According to DFT-r2SCAN, the 119Sn Mössbauer spectrum of Y3RhGa3Sn2 (P-62m) has a Sn IS vs. CaSnO3 or SnO2 of 1.83 mm/s, a quadrupole splitting (QS) at the Sn site of 1.45 mm/s, an electric field gradient V_zz at Sn of -17.5 ×10²¹ V/m² and a tin electric field gradient (EFG) asymmetry parameter of 0.00. According to DFT-r2SCAN, the 119Sn Mössbauer spectrum of Y2SnSi (P21/m) has a Sn IS vs. CaSnO3 or SnO2 of 1.83 mm/s, a quadrupole splitting (QS) at the Sn site of 1.29 mm/s, an electric field gradient V_zz at Sn of -14.9 ×10²¹ V/m² and a tin electric field gradient (EFG) asymmetry parameter of 0.55. At the DFT-r2SCAN level, the 119Sn Mössbauer spectrum of SrAu2Sn2 (No. 139) shows a Sn IS vs. CaSnO3 or SnO2 of 1.94 mm/s, a quadrupole splitting (QS) at the Sn site of -0.49 mm/s, an electric field gradient V_zz at Sn of 5.95 ×10²¹ V/m² and a tin electric field gradient (EFG) asymmetry parameter of 0.00. According to r2SCAN+rVV10, the 119Sn Mössbauer spectrum of La6SnSe5 (C2/m) has a Sn IS vs. CaSnO3 or SnO2 of 1.99 mm/s and a quadrupole splitting (QS) at the Sn site of -0.03 mm/s.